Computed values

Ge(110) surface with all other surface sites capped by H, reaction AlCl3(g) → AlCl2* + Cl* (dissociative adsorption) at two bonded surface atoms (bare Ge and bare Ge), lateral cell area of 1.36 nm² / r²SCAN+rVV10 / zero-point energy correction to the activation energy from the adsorbed state: -0.01 eV / change in the transition-state energy on including ZPE, versus separated reactants: 0.03 eV / zero-point correction to E_ads before reaction: 0.04 eV / change in the product's energy relative to the separated reactants on including ZPE: 0.03 eV
dimer-reconstructed Si(100)-(2×1) surface with each dimer atom capped by one H, etch step (*Si)SiCl3 + Cl(g) → *Si• + SiCl4(g) (Cl• breaking the last Si-Si back bond; once the site has reacted with 2 HCl), A = 1.18 nm² per surface cell / r²SCAN+rVV10 / zero-point correction to the activation barrier from the adsorbed state: -0.01 eV
α-cristobalite SiO2(101) with a surface NH2 density of 4.9 nm⁻², etch step (*O)3Si(NH2) + HCl(g) → (*O)3SiCl + NH3(g) (HCl replacing NH2), 1.63 nm² slab model / r²SCAN+rVV10 (remark: a proton is already shared or passed in the adsorbed state; the saddle covers only a later part of the step; the surface is metastable, as it has a lower form) / ZPE correction to the activation energy from the adsorbed state: 0.03 eV
monoclinic HfO2(001) with a bridging hydroxyl coverage of 7.6 OH/nm², reaction O-H* + AlCl3 → O-AlCl2* + HCl (first ligand exchange), lateral cell area of 1.06 nm² / r²SCAN+rVV10 / zero-point energy correction to the activation energy from the adsorbed state: -0.10 eV / change in the transition-state energy on including ZPE, versus separated reactants: -0.07 eV / zero-point correction to E_ads before reaction: 0.03 eV / ΔZPE of reaction (separated reactants → separated products): -0.09 eV